Formula & Space group & System & Method & Result \\
\hline
GaAlNAs & #156 & at the lattice parameters of GaAlNP & PW91 & DOS within ~0.2 eV of E$_F$ 0.126 states/eV per atom \\
PdNiGeSi & P4mm & -1.6% biaxial strain in the (100) plane & GGA-PBE & DOS within ~0.2 eV of E$_F$ 0.301 states/eV per atom; strain energy per atom 2.014 meV atom⁻¹; mean biaxial stress (tension positive) -2.095 GPa \\
InGaNAs & #6 & under uniaxial strain of +0.5% in the [010] direction & GGA-PBE & DOS within ~0.2 eV of E$_F$ 0.100 states/eV per atom \\
Ti3Pt & Pm-3n & - & r²SCAN & DOS within ~0.2 eV of E$_F$ 1.142 states/eV per atom \\